Simulation summary

substitutional carbon on the silicon site in the vicinity of the polar-face 4H-SiC/SiO2 interface (2.3 Å into the amorphous SiO2 from interface 2, the C face, (000-1), of 4H-SiC against SiO2, at a site bonded to 4 O) was studied in r2SCAN (remark: one site in one model; shallow levels aren't counted; includes a wider rearrangement of the stack; involves a charge that breaks a bond of the interface's own), where its most stable defect charge state at the valence-band edge of 4H-SiC equals 0.00 e and its stable charge state at the CBM of 4H-SiC equals -2 e.